compound; case; method; remark; result
a-InGaZnO₄ obtained at a quenching rate of 3 K ps⁻¹; "Ga atom (bonded to 4 O; 3.62 Å from the defect) at an O vacancy holding one H (charge +1; as H on metal; the missing O was bonded to 3 In; nearest metals In at 1.9 Å, In at 2.2 Å, In at 2.3 Å, Ga at 2.9 Å and Ga at 3.5 Å)"; HSE06 on r²SCAN geometries; "such values missed their lab check; a learned potential made the glass; the sign means little, as η is near 1"; ⁷¹Ga C_Q -23.1 MHz
gas-phase dissociative ionization e⁻ + InMe2(AsH3) → InMe2⁺ + AsH3 + 2 e⁻; -; PBE0-D3(BJ)//ωB97X-D3(BJ); not checked against measurements; thermochemical onset at 0 K 6.02 eV